First-principles data

Compound; System; Theory; Remark; Solute segregation energy, referenced to a substitutional site in bulk Rh (negative values favour segregation) [eV]
Si at the Σ9 (221)[1-10] symmetric tilt grain boundary in fcc Rh; substituting on the most compressed Rh site, one solute atom per 0.87 nm²; DFT-r2SCAN; this method missed its lab check; -0.02